Calculations on hexagonal AsCuSr [P6_3/mmc] with PBEsol yield a density of states within about 0.2 eV of the Fermi level of 0.108 states/eV per atom.
Calculations on Ni3P2 [P-4m2] (on the lattice of Rh3P2) with optB86b-vdW yield a density of states within about 0.2 eV of the Fermi level of 0.756 states/eV per atom.
With PBEsol, we obtain for tetragonal Mo3Ti5 [P4/mmm] (-0.75% uniaxial strain along [001]) a density of states within about 0.2 eV of the Fermi level of 1.580 states/eV per atom, an energy relative to the unstrained cell of 0.285 meV/atom and a uniaxial stress, positive in tension of -0.778 GPa.
Calculations on tetragonal Mo2N2NbSi [P4mm] with r2SCAN yield a density of states within about 0.2 eV of the Fermi level of 0.686 states/eV per atom.
Calculations on tetragonal AlNi6Se2 [I4mm] (on the lattice of Ni6AlTe2) with vdW-DF yield a density of states within about 0.2 eV of the Fermi level of 0.732 states/eV per atom.
Calculations on gamma-MoC [P-6m2] (+1% uniaxial strain along [1-100]) with r2SCAN yield a density of states within about 0.2 eV of the Fermi level of 0.198 states/eV per atom, a mean Fermi velocity of 5.793 10⁵ m/s, an energy relative to the unstrained cell of 1.853 meV/atom and a uniaxial stress, positive in tension of 5.673 GPa.
With r2SCAN, we obtain for Cr5Co [Cmmm] (on the lattice of V5Co) (remark: doubtful) a density of states within about 0.2 eV of the Fermi level of 0.754 states/eV per atom, a spin polarisation near the Fermi level of 23.89 % and a largest spin moment on one atom of 2.276 μB.
Calculations on trigonal OsTa2 [P-3m1] with PBEsol yield a density of states within about 0.2 eV of the Fermi level of 0.618 states/eV per atom and a mean Fermi velocity of 5.443 10⁵ m/s.